{"compound": "W₃MoGeSi₇", "space_group": "I4mm, tetragonal", "method": "PBE", "cell parameter a [angstrom]": 4.589, "cell parameter along the c axis [angstrom]": 15.84}
{"compound": "Sc₂InAl₂N₅", "space_group": "R3m, rhombohedral", "system": "substitutional Co on the Al site (Co_Al) (site 2 of 2), 1 out of 8", "method": "LDA", "cell parameter a [angstrom]": 3.056, "cell parameter along the c axis [angstrom]": 37.01, "average bond length at the dopant site (6 nearest neighbors) [angstrom]": 2.065, "volumetric strain based on volume per atom [%]": -0.740}